DFT results

| Formula | Case | Method | Remark | Result |
|---|---|---|---|---|
| O-covered Mo(110) (0.50 ML, threefold sites, 2×1) | Cl atom (in ClMoO2; bonded to Mo) of the adsorbed product of the step MoO2Cl2 → MoO2Cl* + Cl*, coverage 0.89 per nm² | RPBE ΔSCF on r²SCAN+rVV10 geometries | not checked against measurements; the product may have lower forms | Cl 2p3/2 binding energy shift relative to Cl bonded to Mo in gas-phase MoO2Cl2 (work function of the adsorbate-free surface added) -3.35 eV |
| pristine (0001) facet of β-phase Si3N4 | Cl atom (bonded to Si of the surface; one of 2 alike) of reacted Cl2 (split into 2 × Cl (on Si)), coverage 0.67 per nm² | HSE06 ΔSCF on r²SCAN+rVV10 geometries | not checked against measurements; the surface is metastable, as it has a lower form; other products may be lower | Cl 2p3/2 binding energy shift relative to Cl bonded to Cl in gas-phase Cl2 -3.15 eV |
| (111) facet of Y2O3 in the bixbyite structure, hydroxylated to 3.1 bridging OH per nm² | Cl atom (in Cl3Ti; bonded to Ti, and to 2 Y of the surface; one of 2 alike) of the adsorbed product of the step O-H* + TiCl4 → O-TiCl3* + HCl, coverage 0.52 per nm² | r²SCAN ΔSCF on r²SCAN+rVV10 geometries | not checked against measurements; the product may have lower forms | Cl 2p3/2 core-electron binding energy shift (ΔCEBE) relative to Cl bound to Ti in an isolated TiCl4 molecule -3.31 eV; initial-state component of the Cl 2p3/2 binding energy shift with respect to Cl bound to Ti in gaseous TiCl4 -2.37 eV; electronic relaxation part of the chlorine 2p3/2 XPS shift, referenced to Cl attached to Ti in TiCl4 vapour -0.94 eV |
| clean surface of HfO2 in the amorphous phase | Cl atom (in Cl3Hf; bonded to Hf; Cl-Hf 2.34 Å) of reacted HfCl4 (split into Cl3Hf (on Hf and O) and Cl (on Hf)), coverage 0.84 per nm² | HSE06 ΔSCF on r²SCAN+rVV10 geometries | not checked against measurements; one small patch, and a learned potential made the glass; other products may be lower | Cl 2p3/2 core-electron binding energy shift (ΔCEBE) relative to Cl bound to Hf in an isolated HfCl4 molecule -2.10 eV |
| bare Ir(111) | Cl atom (in Cl4Ta; bonded to Ta) of the adsorbed product of the step TaCl5 → TaCl4* + Cl*, coverage 0.98 per nm² | PBEsol ΔSCF on r²SCAN+rVV10 geometries | not checked against measurements; the product may have lower forms | ΔEB(Cl 2p3/2) + Φ(adsorbate-free surface), relative to the average over 5 Cl bonded to Ta in gaseous TaCl5 -1.82 eV |
| uncovered (111) face of platinum | Cl atom (bonded to Hf) of intact adsorbed HfCl4, coverage 0.94 per nm² | r²SCAN ΔSCF on r²SCAN+rVV10 geometries | not checked against measurements; a charge-transfer final state, so the main line may lie higher | Cl 2p3/2 binding energy shift relative to Cl bonded to Hf in gas-phase HfCl4 (work function of the adsorbate-free surface added) -2.31 eV; Cl 2p3/2 BE shift due to final-state effects, referenced to Cl bound to Hf in HfCl4 vapor (WF of the adsorbate-free surface added to the BE) -1.89 eV |
| hydroxylated bixbyite In2O3(111), with 3.4 bridging OH per nm² | Cl atom (in Cl5Si2; bonded to Si; one of 4 alike) of the adsorbed product of the step O-H* + Si2Cl6 → O-Si(SiCl3)Cl2* + HCl (SiCl3 = trichlorosilyl), coverage 0.56 per nm² | HSE06 ΔSCF on r²SCAN+rVV10 geometries | not checked against measurements; the product may have lower forms | Cl 2p3/2 core-electron binding energy shift (ΔCEBE) relative to Cl bound to Si in an isolated Si2Cl6 molecule -2.40 eV |
| Si(100)-(2×1), with one OH and one H on each dimer, and every OH on the same side of the row | Cl atom (bonded to In; one of 3 alike) of intact adsorbed InCl3, coverage 0.85 per nm² | PBEsol ΔSCF on r²SCAN+rVV10 geometries | not checked against measurements; the surface is metastable, as it has a lower form; less sure, as electrons probably drifted into a level that the hole pulls down | Cl 2p3/2 core-electron binding energy shift (ΔCEBE) relative to Cl bound to In in an isolated InCl3 molecule -2.27 eV |
| uncovered (111) face of copper | Cl atom (bonded to Al, and to Cu of the surface; Cl-Al 2.20 Å, Cl-surface Cu 2.60 Å) of intact adsorbed Al2Cl6, coverage 1.14 per nm² | RPBE ΔSCF on r²SCAN+rVV10 geometries | not checked against measurements; partly dissociated, with a bond stretched by over 18%; at best metastable, as a reacted form is lower | Cl 2p3/2 binding energy shift relative to Cl bonded to Al in gas-phase Al2Cl6 (work function of the adsorbate-free surface added) -2.89 eV |
| (0001)-oriented hexagonal La2O3 with a hydroxylated surface carrying 10.0 OH sites per nm² | Cl atom (bonded to La of the surface; accepting 4 H bonds from O; one of 2 alike) of reacted SiH2Cl2 (split into SiH2 (on O) and 2 × Cl (on La)), coverage 0.83 per nm² | HSE06 ΔSCF on r²SCAN+rVV10 geometries | not checked against measurements; one of several forms of this termination; the surface is metastable, as it has a lower form; other products may be lower; a little less sure, as it converged slowly | Cl 2p3/2 core-electron binding energy shift (ΔCEBE) relative to Cl bound to Si in an isolated SiH2Cl2 molecule -4.63 eV |
| uncovered (110) face of tungsten | Cl atom (in Cl3Si; bonded to Si) of the adsorbed product of the step SiCl4 → SiCl3* + Cl*, coverage 0.88 per nm² | r²SCAN ΔSCF on r²SCAN+rVV10 geometries | not checked against measurements; the product may have lower forms; a charge-transfer final state, so the main line may lie higher | Cl 2p3/2 binding energy shift relative to Cl bonded to Si in gas-phase SiCl4 (work function of the adsorbate-free surface added) -2.75 eV; Cl 2p3/2 BE shift due to final-state effects, referenced to Cl bound to Si in SiCl4 vapor (WF of the adsorbate-free surface added to the BE) -2.39 eV |
| uncovered (111) face of rhodium | Cl atom (bonded to 3 Rh of the surface; one of 2 alike) of the adsorbed product of the step SiH2Cl* → SiH2* + Cl* (earlier: SiH2Cl2 dissociates at its bond to Cl), coverage 1.01 per nm² | RPBE ΔSCF on r²SCAN+rVV10 geometries | not checked against measurements; the product may have lower forms | Cl 2p3/2 binding energy shift relative to Cl bonded to Si in gas-phase SiH2Cl2 (work function of the adsorbate-free surface added) -2.81 eV |